{"formula": "Tl2In", "sg": "Cmmm", "xc": "r2SCAN meta-GGA", "K_0 [GPa]": 33}
{"formula": "Zn8Y2Ba2O13", "sg": "P1", "xc": "r2SCAN meta-GGA", "K_0 [GPa]": 109}
{"formula": "GaZnLuO4", "sg": "P2/m", "xc": "r2SCAN meta-GGA", "K_0 [GPa]": 175}
{"formula": "V3PaO6", "sg": "R3", "xc": "r2SCAN meta-GGA", "K_0 [GPa]": 167}
{"formula": "SnAg2BaS4", "sg": "I222", "xc": "r2SCAN meta-GGA", "K_0 [GPa]": 38}
{"formula": "TaHf3C4", "sg": "R-3m", "xc": "r2SCAN meta-GGA", "K_0 [GPa]": 269}
{"formula": "BaIn2Al2", "sg": "I4/mmm", "xc": "r2SCAN meta-GGA", "K_0 [GPa]": 48}
{"formula": "ordered Hg0.5Zn0.5Te", "sg": "I-42d", "xc": "r2SCAN+rVV10", "K_0 [GPa]": 48}
{"formula": "Nb3Ba5O13", "sg": "P63/m", "xc": "DFT (PBEsol)", "K_0 [GPa]": 57}
{"formula": "Cu3Pd2Tb", "sg": "P6/mmm", "xc": "r2SCAN meta-GGA", "K_0 [GPa]": 136}
{"formula": "NaPtGaO4", "sg": "Imma", "xc": "r2SCAN meta-GGA", "K_0 [GPa]": 157}
{"formula": "Sc4Ge3O12", "sg": "P-1", "xc": "r2SCAN meta-GGA", "K_0 [GPa]": 206}
{"formula": "RbC6", "sg": "P63/mmc", "xc": "r2SCAN meta-GGA", "K_0 [GPa]": 111}
{"formula": "IrCs2OCl5", "sg": "Cmcm", "xc": "r2SCAN meta-GGA", "K_0 [GPa]": 15}
{"formula": "V4FeLi3O12", "sg": "P1", "xc": "r2SCAN+U", "K_0 [GPa]": 61}
{"formula": "CdHoCsTe3", "sg": "Cmcm", "xc": "r2SCAN+rVV10", "K_0 [GPa]": 22}